Computed values

the gas-phase oxidative addition Ru(tmm)(CO)2 + SiH2Cl2 → Ru(SiH2Cl)(tmm)Cl(CO)2, tmm: trimethylenemethane; PW6B95-D3(BJ)//ωB97X-D3(BJ) (remark: the same calculation in ωB97M-V missed its lab check on activation energies); enthalpy of activation at 298 K (singlet pathway, from separated reactants): -17.2 kJ mol⁻¹